Calculated properties

## bare monoclinic HfO2(001), F atom (bonded to Hf of the surface; accepting an H bond from O) of reacted HF (split into F (on Hf) and H (on O)), coverage 0.95 per nm²
PBEsol ΔSCF on r²SCAN+rVV10 geometries results
remark: its lab check passed, but had no case like this; the surface is metastable, as it has a lower form; other products may be lower
core-level F 1s binding energy (from the vacuum level of the adsorbate-free surface, calibrated to one measured line): 690.49 eV

## silanol-terminated SiO2 (α-cristobalite, (101) face) with 4.9 single ≡Si–OH sites per nm², F atom (in CF2; bonded to C; one of 2 alike) of reacted CF2 (turned into CHF2O (with OH from the slab, on Si)), coverage = 0.61/nm2
PBEsol ΔSCF on r²SCAN+rVV10 geometries results
remark: its lab check passed, but had no case like this; other products may be lower
core-level F 1s binding energy (from the vacuum level of the adsorbate-free surface, calibrated to one measured line): 692.44 eV

## amorphous Al2O3 with a surface OH density of 7.2 nm⁻², F atom (bonded to Cl; one of 2 alike) of intact adsorbed ClF3, coverage = 0.90/nm2
HSE06 ΔSCF on r²SCAN+rVV10 geometries results
remark: its lab check passed, but had no case like this; one small patch, and a learned potential made the glass; the surface is metastable, as it has a lower form; at best metastable, as a reacted form is lower; less sure, as electrons probably drifted into a level that the hole pulls down
core-level F 1s binding energy (from the vacuum level of the adsorbate-free surface, calibrated to one measured line): 690.90 eV